First-principles data

[r2SCAN] P-site-doped GaP (F-43m) with 7.7×10²⁰ Si atoms per cm³ (3.12% of that sublattice), periodic array of neutral dopants, at the undoped r2SCAN lattice, site symmetry -43m (remark: not checked against measurements): average distance from Si to its nearest neighbors = 2.360 angstrom, Si offset from the regular lattice position = 0.00 angstrom, average first-nearest-neighbor (1NN) distance at the host site prior to substitution = 2.361 angstrom